Computed values

Formula, Symmetry, System, Theory, Remark, Conduction-band effective mass [m₀]
N4S3SeSr10, P1, -, r2SCAN+D3(BJ), -, 0.31
PtS3SeTi, Pm, -, r2SCAN+rVV10, doubtful, 0.60
Mg2Cu4SiGeS6Se2, Cm, at 20 GPa, LAK, -, 0.47
MgPbSeTe, Pmn2_1, -, LDA, -, 0.25
CdHLiSe, R-3m, cell parameters taken from LiZnSeH, PBEsol+D3(BJ), doubtful: it relaxed to a cell whose proportions differ from the given one's by over 8%, 0.36
SO3, P21/c, -1% uniaxial strain along [001], rev-vdW-DF2, -, 0.82
RaCaScPO6, F-43m, -, LAK, -, 1.39
GeMg3P6Si2, C2, -, HSE06, -, 0.23
C4H6Se2, Fdd2, -, rVV10, -, 1.10
Br3KPb, Pnma, -, r²SCAN, -, 0.67
CS2, P4_2/mnm, -, r2SCAN-L, -, 1.81
Au2CdS4Si, Pmn2_1, -, r²SCAN, -, 0.59
Cd4Se5Zn, I-4, -2.4% (001) biaxial strain, r²SCAN, -, 0.10
C6H7N3O3, P21/c, -, N12, doubtful, 4.92
CSe2, P4_2/mnm, under 3 GPa pressure, LDA, -, 0.61
double perovskite La2LiNbO6, -, -, PBEsol, -, 2.05
C4H12Br6O4Ta2, P-1, under 1 GPa pressure, HSE12+SOC, doubtful, 5.68
IrAsTe, Pca21, -2.25% uniaxial strain along [010], TASK, -, 0.81
alpha-cristobalite GeO2, P41212, -, r²SCAN, -, 0.45
CO2-III, Cmce, -, PBEsol+D3, -, 1.71
XeF3, P21/c, -, r2SCAN+D3(BJ), -, 1.75
anti-Ruddlesden–Popper Ca4As2O, I4/mmm, -, GLLB-SC, -, 0.33
NaO6Pb2Sc, R3, -, vdW-DF-C09, -, 0.41
C17H10N5O8Se4, P-1, -, mTASK, doubtful, 5.73